{"compound": "MgScTiS4", "space_group": "Imma", "system": "Co substituting for Ti, 1 in 4", "method": "HSE06", "substitutional energy [eV]": 2.6}